Task: estimate the r²SCAN result for MgCd4ZnS6 (P3m1).
Answer: computed min. direct gap 1.884 eV

Task: estimate the PET-OMat-S (machine-learned potential) result for In2As2AlP5 (R3m).
Answer: B_0 55 GPa

Q: What does HSE give for a sheet of AlP?
A: The valence band maximum below the vacuum level is 5.82 eV.

Task: estimate the LDA (VWN) result for ZrMoN2 (R-3m).
Answer: DOS within ~0.2 eV of E_F 0.546 states/eV per atom and Fermi-surface average of v_F 4.791 10⁵ m/s